{"compound": "Ca3CoO6Sc", "space_group": "R-3c, no. 167", "method": "r2SCAN+U, scaled to measurement", "energy of Mn²⁺'s emission from r2SCAN+U [eV]": 2.17}
{"compound": "CaF6Zn2", "space_group": "Pbcn, no. 60", "system": "ion: Mn2+, site: Zn", "method": "r2SCAN+U, scaled to measurement", "energy of Mn²⁺'s emission from r2SCAN+U [eV]": 2.057}
{"compound": "CaSnTeO6", "space_group": "P312", "method": "r2SCAN+U, scaled to measurement", "energy of Mn²⁺'s emission from r2SCAN+U [eV]": 2.49}
{"compound": "MgGa2GeN4", "space_group": "I-42m", "method": "r2SCAN+U, scaled to measurement", "energy of Mn²⁺'s emission from r2SCAN+U [eV]": 2.12}